According to ωB97M-V//ωB97X-D3(BJ), gaseous RhH(CO)2 (name: dicarbonylhydridorhodium) has a Rh 4d share of the orbital emptied by vertical ionization of 79 %, a Rh 5s share of the orbital emptied by vertical ionization of 14 % and a root-mean-square radius of the orbital emptied by vertical ionization of 1.2 Å.